{"formula": "diamond cubic Si", "sg": "Fd-3m, #227", "case": "indium–indium complex (InSi–InSi), charge -1, spin 1/2, about D3d symmetry, nucleus: Si with 4 Si at 2.34 to 2.36 Å, 7.55 Å from the atom with the most spin, mean of 6 alike", "xc": "r²SCAN on HSE06 geometries", "remark": "the isotropic part lacks core polarization", "A_iso(²⁹Si) [MHz]": -5.53, "b(²⁹Si) (A∥ = a + 2b) [MHz]": -1.07}